Computed values

DFT-r2SCAN gives RhAgLi2F8 [Cmmm] a TMF of 76 K and a Curie-Weiss temperature θCW of -7.1 K.

r2SCAN+U predicts that Hf2Ce2O7 [Fd-3m] has a net magnetization of 0.15 T.